{"formula": "initially bare monoclinic HfO2(-111), then modified (O replaced by 2 F: 5.3 per nm²)", "case": "recoil ejection of HfF4 from the surface, kick along the outward normal to the group HfF4 as a whole with ligands that it shared with its neighbours, which has 3 Hf-O, 1 Hf-F and 4 F-Hf bonds to the surface and whose Hf lies 1.86 Å below the highest atom, 1.31 nm² cell at 0 K, one trajectory after a recoil of 15.76 eV, the departing fragment being the kicked atoms with any ligands that hung on them, less any that have broken away", "xc": "r2SCAN molecular dynamics", "remark": "may be off, as the trajectory didn't conserve energy well", "force pulling the departing fragment back (at 15.62 fs) [eV/Å]": 6.63, "force pulling the departing fragment back (at 34.13 fs) [eV/Å]": 6.52, "force pulling the departing fragment back (at 52.71 fs) [eV/Å]": 5.48, "force pulling the departing fragment back (at 76.64 fs) [eV/Å]": 2.93, "force pulling the departing fragment back (at 103.64 fs) [eV/Å]": 0.34, "force pulling the departing fragment back (at 133.47 fs) [eV/Å]": 2.46}
{"formula": "amorphous oxide with a metal composition of In:Ga:Zn = 1:3:6", "case": "Ga atom (neighbours O at 1.80, 1.86 and 1.92 Å; H at 1.62 Å; nearest metal Zn at 2.89 Å; 1.6 Å from the defect) at an O vacancy holding two H (charge +2; as one H on metal and a hydroxyl; the missing O was bonded to 1 Ga and 3 Zn; nearest metals Ga at 1.6 Å, Zn at 2.1 Å, Zn at 2.1 Å, Zn at 2.6 Å and In at 3.4 Å)", "xc": "HSE06 on r2SCAN geometries", "remark": "such values missed their lab check; a learned potential made the glass", "quadrupole coupling C_Q of ⁷¹Ga [MHz]": -18.4, "field-gradient asymmetry η": 0.82}
{"formula": "amorphous ternary oxide containing indium and gallium in a mole ratio of 1 to 2", "case": "In atom (bonded to 6 O; to 5 O without the defect; 3.65 Å from the defect) at an O vacancy holding one H (charge +1; as H on metal; the missing O was bonded to 1 In and 2 Ga; nearest metals Ga at 1.7 Å, In at 2.2 Å, Ga at 2.4 Å, In at 3.2 Å and Ga at 3.6 Å)", "xc": "HSE06 on r2SCAN geometries", "remark": "such values missed their lab check, which had only other elements; a learned potential made the glass", "quadrupole coupling C_Q of ¹¹⁵In [MHz]": 249}
{"formula": "gas-phase conversion of Al(C2H5)(NH2)2 to Al(NH2)3 via protonolysis by NH3 with release of C2H6", "xc": "PBE0-D3(BJ)//ωB97X-D3(BJ)", "remark": "the same calculation in ωB97M-V missed its lab check on activation energies", "activation enthalpy at 298 K (from separated reactants, singlet path) [kJ/mol]": 29.7}
{"formula": "monoclinic ZrO2", "sg": "P21/c", "case": "Ga on Zr's site next to La on Zr's site, charge -2, atom: O with 1 Ga at 1.89 Å, 1 Zr at 2.06 Å and 1 La at 2.30 Å, 1.9 Å from the defect", "xc": "r2SCAN ΔSCF", "remark": "such values missed their lab check", "core-level O 1s binding-energy shift (relative to the same site in the perfect crystal) [eV]": -0.78, "core-level O 1s binding-energy shift (relative to the mean over O's sites in the perfect crystal) [eV]": -1.00, "initial-state part of the O 1s shift (relative to the same site in the perfect crystal) [eV]": -0.81, "final-state (screening) part of the O 1s shift (relative to the same site in the perfect crystal) [eV]": 0.03}
{"formula": "B-doped Σ9 (114)[1-10] symmetric tilt grain boundary in fcc Ir", "case": "interstitial, 0.8 solute atoms per nm²", "xc": "PBEsol + Landauer transport", "remark": "the same calculation in r2SCAN missed its lab check on pure metals' clean boundaries; a lower structure may exist; may not be converged", "specific resistance added to the clean boundary's [fΩ m²]": -0.018, "specific resistance [fΩ m²]": 0.525, "mean electron reflection probability [%]": 52.0, "Landauer conductance per area [×10¹⁵ S/m²]": 0.9898}
{"formula": "ferroelectric Pca2_1 Hf0.5Zr0.5O2(001) film sandwiched between Pt(111) electrodes under short-circuit conditions", "case": "8 cation planes thick, ordered alloy, fcc Pt strained to fit the film, abrupt single-domain model, polarization counted from cubic fluorite", "xc": "LDA on r2SCAN+rVV10 geometries", "remark": "the same calculation in HSE06 missed its lab check; the electrode is strained by up to 5.7%; an electrode reconstructed", "hole barrier (interface that the polarization points toward) [eV]": 1.28}
{"formula": "Br-covered W(110) at a coverage of 10.6 Br atoms/nm², starting from the clean surface", "case": "reaction 1/2 Br2(g) → Br(surface), 0.85 nm² cell", "xc": "rev-vdW-DF2//r2SCAN+rVV10", "remark": "r2SCAN+rVV10 missed its lab check", "mean reaction energy (from zero up to this coverage) [eV]": -1.95, "mean reaction energy (from 7.1 per nm² up to this coverage) [eV]": -0.94}
{"formula": "H2* dissociation to 2 H* on the Mo(110) surface covered with 2.3 EtCp per nm²", "case": "1.75 nm² cell", "xc": "harmonic transition-state theory on RPBE//rev-vdW-DF2", "remark": "an adsorbed state may be short-lived; it may split as it lands; the saddle has no imaginary mode on a rigid slab; the saddle is mainly another motion than the bond's breaking; the reactant is unbound in this method, so this means little", "log10 of the forward rate constant in s⁻¹ (200 °C)": 12.7, "log10 of the forward rate constant in s⁻¹ (300 °C)": 12.7, "log10 of the forward rate constant in s⁻¹ (400 °C)": 12.7}
{"formula": "CH3CCH3 adsorbed on the Al/Cu-terminated (101) surface of θ-CuAl2", "xc": "rev-vdW-DF2", "net Bader charge on the adsorbate [e]": -0.82, "work function change on adsorption (one adsorbate per 1.41 nm²) [eV]": -0.13, "highest harmonic wavenumber of the adsorbate [cm-1]": 2956}
{"formula": "amorphous In-Ga-Zn oxide (In:Ga:Zn = 2:1:3)", "case": "O atom (bonded to 3 In and 1 Zn at 2.00 to 2.59 Å), defect-free, quenched sample 6", "xc": "LAK on r2SCAN geometries", "remark": "such values missed their lab check; a learned potential made the glass; the sign means little, as η is near 1", "quadrupole coupling C_Q of ¹⁷O [MHz]": -2.81}
{"formula": "bare Al(111) surface", "case": "F atom (bonded to C; F-C 1.38 Å; one of 4 alike) of intact adsorbed hexafluorobutadiene, coverage 0.91 per nm²", "xc": "r2SCAN ΔSCF on r2SCAN+rVV10 geometries", "remark": "its lab check passed, but had no case like this; at best metastable, as a reacted form is lower", "core-level F 1s binding energy (from the Fermi level, calibrated to one measured line) [eV]": 685.84}
{"formula": "3C-SiC", "sg": "F-43m", "case": "O on C's site next to interstitial H, 3C polytype, charge +1, C2v symmetry, atom: the defect's H, with 2 Si and 1 O as neighbours", "xc": "DFT-r2SCAN", "single-atom (Einstein) wavenumber (stiffest axis, with all other atoms held) [cm-1]": 1823, "single-atom (Einstein) wavenumber (middle axis, with all other atoms held) [cm-1]": 1186, "single-atom (Einstein) wavenumber (softest axis, with all other atoms held) [cm-1]": 953}
{"formula": "amorphous In-Ga oxide (In:Ga = 1:5)", "case": "O atom (bonded to 3 Ga; 2.45 Å from the defect) at an O vacancy with two H 4.0 and 5.8 Å away (charge +2; as one H on metal and a hydroxyl; the missing O was bonded to 3 Ga; the metals nearest to the vacant site are Ga at 2.1 Å, Ga at 2.2 Å, Ga at 2.6 Å, Ga at 2.8 Å and Ga at 3.0 Å)", "xc": "DFT-r2SCAN", "remark": "not checked against measurements; a learned potential made the glass; includes a lasting rearrangement of the glass; without the cell's charged background, about 0.2 eV higher per unit of positive charge; with the core hole its sign may differ", "initial-state O 1s binding-energy shift (relative to its element's mean in the defect-free film) [eV]": 0.40, "initial-state O 1s binding-energy shift (relative to the same atom without the defect) [eV]": 0.08}
{"formula": "aqueous reaction Si(NHSiH3)(NH2)2-NHSiH3 + F⁻ + NH4⁺ (Si–N cleavage, silicon nitride cluster model)", "case": "3 further explicit waters, etchant at 1 mol/L, its parts already together, associative path", "xc": "LC-ωPBE-D3(BJ)/SMD//B3LYP-D4", "remark": "this method missed its lab check; the change with temperature is unreliable; probably overstates the barrier, as another protonated group would leave first; ωB97M-V's Si-N barriers are far below those from measured etch rates", "log10 of the Eyring rate per bond in s⁻¹ (80 °C, 1 mol/L of preassociated etchant)": 4.0}
{"formula": "P42/nmc ZrO2 containing 1.56% uncompensated V_O per O site", "case": "clamped to the polar phase's (111) plane at -2% biaxial strain, in its own lowest orientation, Zr32O63 cell", "xc": "DFT (LDA)", "remark": "the same calculation in r2SCAN+rVV10 missed its lab check", "energy relative to the polar Pca21 film [meV per formula unit]": -11.7}